DFT results

Q: What does HSE06 on r²SCAN geometries give for boron interstitial at the 30-degree Si-core basal-plane Shockley partial in SiC in P63mc (4H polytype, Burgers vector 1/3⟨1-100⟩, line along ⟨11-20⟩, glide plane (0001), core structure: glide set, with its core atoms paired along the line, one defect per 12.3 Å of line) (remark: the same calculation in r2SCAN missed its lab check in Si)?
A: The segregation energy to the dislocation for charge state +1, sign chosen so that positive means attraction is 2.33 eV and the segregation energy to the dislocation for charge state -1, sign chosen so that positive means attraction is 2.71 eV.